| Compound | System | Functional | Remark | Energy of the final state with respect to the neutral passivated site alone and a free NH3 molecule [eV] |
|---|---|---|---|---|
| near-interface trivalent germanium (two Ge back bonds, one O back bond), GeO2 on Ge(001) | 0.9 Å into the Ge from interface 1, total charge 0, reaction: Ge-H + NH3 → Ge-NH2 + H2 | r2SCAN | one path at one site in one model; the bonds that change differ from those named; an end point may not be fully relaxed; may include a change elsewhere in the stack; not checked against measurements | -0.06 |